Calculations on B at the Ir/α-Al2O3 coincidence phase boundary, (111) plane of Ir against the Al-terminated (0001) plane of α-Al2O3 (site of lowest segregation energy, one solute atom per 0.77 nm², near-coincidence match of 3:1 surface cells, in-plane rotation 30°, misfit accommodated by straining Al2O3 -1.1% and -1.1%) with r2SCAN meta-GGA (remark: an idealized interface, with no sites tried inside the Al2O3) yield a solute-to-nearest-O distance for the B solute of 1.52 Å, a net atomic charge of the B solute (Bader) of 1.76 e and an atomic volume of the B solute (Voronoi) of 7.7 Å3.